According to r²SCAN+rVV10 with HSE06 band edges, I4/mcm Mo5Si3(101) on Cm ScAl3N4(010) [wurtzite (11-20)] (remark: this method failed a lab check: a barrier's change between two metals on one substrate) has an n-type barrier height of 2.09 eV and a p-type barrier height of 2.95 eV.
At the r²SCAN+rVV10 with HSE06 band edges level, Al(100) on top of Ca4P2O(001) (remark: this method failed a lab check: a barrier's change between two metals on one substrate) shows an n-type barrier height of 0.444 eV and a p-type barrier height of 1.59 eV.
According to r²SCAN+rVV10 with HSE06 band edges, MoC(11-20) on top of AlF3(10-11) (remark: this method failed a lab check: a barrier's change between two metals on one substrate) has an n-type barrier height of 3.31 eV and a p-type barrier height of 7.44 eV.
At the r²SCAN+rVV10 with HSE06 band edges level, α-W(110) on top of As2SO6(001) (remark: this method failed a lab check: a barrier's change between two metals on one substrate) shows an n-type barrier height of 3.90 eV and a p-type barrier height of 1.82 eV.
According to r²SCAN+rVV10 with HSE06 band edges, TiN(100) on top of Hf2N2S(0001) (remark: this method failed a lab check: a barrier's change between two metals on one substrate) has an n-type barrier height of 0.0567 eV and a p-type barrier height of 1.69 eV.
According to r²SCAN+rVV10 with HSE06 band edges, Fm-3m Au(110) on Pnma BiCuS2(001) (remark: this method failed a lab check: a barrier's change between two metals on one substrate) has an n-type barrier height of -0.143 eV and a p-type barrier height of 1.35 eV.
According to r²SCAN+rVV10 with HSE06 band edges, Ag(111) on top of RbLuSe2(10-14) (remark: this method failed a lab check: a barrier's change between two metals on one substrate) has an n-type barrier height of 0.872 eV and a p-type barrier height of 1.78 eV.
According to r²SCAN+rVV10 with HSE06 band edges, P63/mmc Ru(0001) on Pbcm PbO(100) (remark: this method failed a lab check: a barrier's change between two metals on one substrate) has an n-type barrier height of 0.654 eV and a p-type barrier height of 2.25 eV.